GaAl [R-3m]; GGA-PBE; near-Fermi-level density of states (DOS, window half-width ≈ 0.4 eV) 0.389 states/eV per atom
C14 HfAl2 [P63/mmc], Ta substituting for Hf, 1 in 12; GGA-PBEsol; near-Fermi-level density of states (DOS, window half-width ≈ 0.4 eV) 0.359 states/eV per atom
TiNiCd [P-62m]; LDA; near-Fermi-level density of states (DOS, window half-width ≈ 0.4 eV) 0.943 states/eV per atom
TaAl₃ [Cmmm]; GGA-PBEsol; near-Fermi-level density of states (DOS, window half-width ≈ 0.4 eV) 0.485 states/eV per atom